YMg<sub>3</sub>Pt<sub>2</sub> (space group C2/m) / DFT-r2SCAN / absorption of a small sphere in water (400 to 700 nm) 25 μm²/μm³ / absorption of a small sphere in water (700 to 1350 nm) 4.4 μm²/μm³
Ru<sub>2</sub>Zn<sub>6</sub>Ga (space group C2/m) / DFT-r2SCAN / bulk modulus 137 GPa